| Compound | Symmetry | System | Functional | Result |
|---|---|---|---|---|
| InGa5B2Sb8 | R3m | -2% uniaxial strain along [11-20] | r2SCAN meta-GGA | lowest Γ-point phonon frequency excluding acoustic modes (imaginary reported as negative) 24.47 cm⁻¹ |
| MgCuZnCdSe4 | I-4 | at 6 GPa | r2SCAN meta-GGA | lowest Γ-point phonon frequency excluding acoustic modes (imaginary reported as negative) 48.35 cm⁻¹ |
| AgAlSe2 | P3m1 | +1.5% uniaxial strain along [1-100] | DFT (PBEsol) | lowest Γ-point phonon frequency excluding acoustic modes (imaginary reported as negative) 50.79 cm⁻¹ |
| SnSb2Te4 | R-3m | -1.5% uniaxial strain along [1-100] | r2SCAN+rVV10 | lowest Γ-point phonon frequency excluding acoustic modes (imaginary reported as negative) 33.24 cm⁻¹ |
| Cu2ZrAs2 (copper zirconium arsenide) | P-3m1, trigonal | - | SOGGA11 | lowest Γ-point phonon frequency excluding acoustic modes (imaginary reported as negative) 89.09 cm⁻¹ |
| NaLiMgTe2 (sodium lithium magnesium telluride) | P3m1, trigonal | - | PET-MAD-S 1.6 (machine-learned potential) | lowest Γ-point phonon frequency excluding acoustic modes (imaginary reported as negative) 58.16 cm⁻¹; average lattice thermal conductivity at 300 K 2.136 W/(m K); phonon thermal conductivity perpendicular to the c-axis at 300 K 2.645 W/(m K); κph ∥ c at 300 K 1.120 W/(m K); κl,avg (300 K, no isotope scattering) 2.164 W/(m K) |
| Cu4Al3GaGe4 (copper aluminum gallium germanide) | I4mm, tetragonal | - | r2SCAN meta-GGA | lowest Γ-point phonon frequency excluding acoustic modes (imaginary reported as negative) 44.19 cm⁻¹ |
| CsRbPb2STe2 | Cm, monoclinic | sheared by +5.4% between the [001] and [010] axes | r2SCAN meta-GGA | lowest Γ-point phonon frequency excluding acoustic modes (imaginary reported as negative) 13.49 cm⁻¹; direction-averaged optical dielectric constant 6.147; n∞ (orientational average) 2.479 |